Simulation summary

Al2SSe2 (I4_1md, #109) | r²SCAN (remark: without LO-TO splitting) | ω_max(Γ) 504 cm^-1
InIrZrMg (F-43m, #216), -1.5% uniaxial strain along [110] | r²SCAN | computed energy gap 0.8 eV
scheelite-type barium molybdate (I4_1/a, #88), +1.5% biaxial strain in the (001) plane | r²SCAN | strain energy Es 2.397 meV atom⁻¹ | average in-plane stress (σxx + σyy)/2 (tensile > 0) 1.495 GPa
InAu2Y3 (P4/mmm, #123), +1% biaxial strain in the (100) plane | HSE | computed energy gap 0.0 eV